trigonal Si$_2$CGe(11$\bar{2}$0) slab (space group P3m1, #156), film thickness 5.2 Å; PBEsol; specific surface energy 1.14 J m-2
L10 NiFe(110) slab, film thickness 10.5 Å; WC (remark: doubtful: it includes the strain energy of another functional's geometry); specific surface energy 2.76 J m-2
cubic Ni(111) slab (space group Fm$\bar{3}$m, #225), film thickness 4.0 Å; MEAM (force field); specific surface energy 1.59 J m-2; vs experiment: Ni (Fm-3m): mean surface energy = 1.73 J/m²
hexagonal Co$_3$Ge$_2$(11$\bar{2}$0) slab (space group P$\bar{6}$m2, #187), film thickness 7.8 Å; PET-OMat-S (machine-learned potential); specific surface energy 1.38 J m-2